Simulation summary

r2SCAN run on InGaZnO₄ with an amorphous structure, O atom (bonded to 1 In, 2 Ga and 1 Zn; 3.89 Å from the defect) at interstitial H (charge -1; as a hydroxyl; nearest metals Zn at 2.4 Å, Zn at 2.4 Å, Zn at 2.5 Å, In at 2.7 Å and Ga at 2.8 Å) (remark: not checked against measurements; a learned potential made the glass; metals trap two of the electrons, and in HSE06 such forms are almost never as stable as charge +1; includes a lasting rearrangement of the glass; without the cell's charged background, about 0.2 eV higher per unit of positive charge; with the core hole its sign may differ) finished: O 1s BE shift (initial state only) vs. mean O BE of the defect-free film = 0.17 eV, O 1s binding energy shift in the initial-state approximation, relative to the same atom without the defect = -0.35 eV